DFT results

1. Ba2CdTeO6 (space group Fm-3m, No. 225): DFT (r2SCAN) cell volume per atom 14.7 Å³ per atom